DFT results

PuAuBi2 [P4/nmm] | r2SCAN+rVV10 | magnetization M 0.0 μB per atom
Y2Mn3FeSi4 [P-4m2, tetragonal] | DFT-r2SCAN | magnetization M 0.5 μB per atom
Tl3Y2PuS6 [C2/m, monoclinic] | r2SCAN+rVV10 | magnetization M 0.0 μB per atom
NbMo2Se4S2 [R3m, rhombohedral] | r2SCAN+rVV10 | magnetization M 0.0 μB per atom
Ni3TiSe2S2 [Cmm2] | DFT-r2SCAN | magnetization M 0.0 μB per atom
Li2Ni3AsO8 [R-3, rhombohedral] | r2SCAN+U | magnetization M 0.2 μB per atom
Na2LiUBr6 [P21/c, monoclinic] | r2SCAN+U | magnetization M 0.3 μB per atom
MgSbF6 [R-3, rhombohedral] | DFT-r2SCAN | magnetization M 0.0 μB per atom
K2Ce2Se5 [Cmce, orthorhombic] | r2SCAN+rVV10 | magnetization M 0.0 μB per atom
V3W3Al [P-1, triclinic] | DFT-r2SCAN | magnetization M 0.0 μB per atom
Ni3Ir [Cmmm, orthorhombic] | DFT-r2SCAN | magnetization M 0.6 μB per atom
manganese(III) oxide [R-3, rhombohedral] | r2SCAN+U | magnetization M 1.5 μB per atom
CaNiIrGe2 [I-4m2, tetragonal] | DFT-r2SCAN | magnetization M 0.1 μB per atom
NiB12H12 [C2/c, monoclinic] | r2SCAN+rVV10 | magnetization M 0.1 μB per atom
LaMg2MnN4 [Pmn21, orthorhombic] | DFT-r2SCAN | magnetization M 0.2 μB per atom
Cs2SnVBr6 [Fm-3m, cubic] | r2SCAN+U+rVV10 | magnetization M 0.0 μB per atom
Pb2PaCl8 [C2/m] | r2SCAN+rVV10 | magnetization M 0.1 μB per atom
VRh2Cu [P4/mmm] | DFT-r2SCAN | magnetization M 0.1 μB per atom
HgOsO4 [C2/c, monoclinic] | r2SCAN+rVV10 | magnetization M 0.0 μB per atom
Rb2TaBr4Cl2 [C2/m] | r2SCAN+rVV10 | magnetization M 0.0 μB per atom
Zr4MnNiP2 [Pm] | DFT-r2SCAN | magnetization M 0.0 μB per atom
Hf5MnSn2 [I4/mcm, tetragonal] | DFT-r2SCAN | magnetization M 0.1 μB per atom
TlSr2Cu2AmO7 [Pmm2, orthorhombic] | DFT-r2SCAN | magnetization M 0.0 μB per atom
KAuAmSe3 [Cmcm, orthorhombic] | r2SCAN+rVV10 | magnetization M 0.0 μB per atom